First-principles data

Calculations on Ba$_{2}$CuSe$_{3}$ (barium copper selenide) [P$\bar{6}$, #174] with SCAN yield a density of states within about 0.2 eV of the Fermi level of 0.994 states/eV per atom.

Calculations on Pd3PtGe2Si2 [Pm] with DFT (LDA) yield a density of states within about 0.2 eV of the Fermi level of 0.263 states/eV per atom.

Calculations on Ba$_{3}$Al$_{2}$Si$_{2}$ (barium aluminum silicide) [Immm, #71] (+1% biaxial strain parallel to (010)) with DFT-PBE yield a density of states within about 0.2 eV of the Fermi level of 0.494 states/eV per atom.

With DFT (LDA), we obtain for CrTaS4 [P-6m2] (+4.5% biaxial strain in the (0001) plane, other dimensions held) a density of states within about 0.2 eV of the Fermi level of 0.609 states/eV per atom.